At the B2GP-PLYP-D3(BJ)//ωB97X-D3(BJ) level, gaseous IrCl3 (name: iridium trichloride) (remark: not checked against measurements; a ground state's spin is unsure) shows an adiabatic ionisation potential (AIP) of 9.26 eV, an adiabatic electron affinity EA_ad of 3.36 eV and an anion VDE of 3.61 eV.

At the ωB97M-V//ωB97X-D3(BJ) level, gaseous Ta(NtBu) (name: (tert-butylimido)tantalum) (remark: not checked against measurements; a ground state's spin is unsure; spin-contaminated) shows an adiabatic ionisation potential (AIP) of 6.89 eV.

At the ωB97M-V//ωB97X-D3(BJ) level, gaseous AsH(OSiMe3) (name: hydrido(trimethylsiloxo)arsenic) (remark: not checked against measurements) shows an adiabatic ionisation potential (AIP) of 7.61 eV.

According to B2GP-PLYP-D3(BJ)//ωB97X-D3(BJ), gaseous HO2 (name: hydroperoxyl radical) has an adiabatic ionisation potential (AIP) of 11.22 eV and an adiabatic electron affinity EA_ad of 0.97 eV.

At the ωB97M-V//ωB97X-D3(BJ) level, gaseous Zn(NHMe) (name: (methylamido)zinc) (remark: not checked against measurements; a ground state's spin is unsure; the ion is at best metastable) shows an adiabatic ionisation potential (AIP) of 7.72 eV.

According to B2GP-PLYP-D3(BJ)//ωB97X-D3(BJ), gaseous AsHMe (name: hydrido(methyl)arsenic) has an adiabatic ionisation potential (AIP) of 8.48 eV.

According to CCSD(T)//ωB97X-D3(BJ), gaseous Bi(NMe2) (name: (dimethylamido)bismuth) (remark: not checked against measurements; a ground state's spin is unsure; spin-contaminated) has an adiabatic ionisation potential (AIP) of 6.79 eV.

According to CCSD(T)//ωB97X-D3(BJ), gaseous SeF6 (name: selenium hexafluoride) (remark: not checked against measurements) has an adiabatic ionization potential (cation consists of loosely bound fragments) of 14.43 eV, a vertical electron affinity EA_v of 1.19 eV and an anion VDE of 4.18 eV.

According to B2GP-PLYP-D3(BJ)//ωB97X-D3(BJ), gaseous Ni(CO)3 (name: tricarbonylnickel) (remark: this method's mean absolute error is over its lab check's limit; the double hybrid and the other functionals disagree) has an adiabatic ionisation potential (AIP) of 9.56 eV.

According to B2GP-PLYP-D3(BJ)//ωB97X-D3(BJ), gaseous La(NH2) (name: amidolanthanum) (remark: not checked against measurements) has an adiabatic ionisation potential (AIP) of 5.35 eV.

According to ωB97M-V//ωB97X-D3(BJ), gaseous CH3NCNCH3 (remark: not checked against measurements) has an adiabatic ionisation potential (AIP) of 8.66 eV.

According to PBE0-D3(BJ)//ωB97X-D3(BJ), gaseous HfF4(OH2) (name: aquatetrafluorohafnium) (remark: not checked against measurements; DFT may falsely share the charge between the ion's pieces) has an adiabatic ionization potential (cation consists of loosely bound fragments) of 11.74 eV.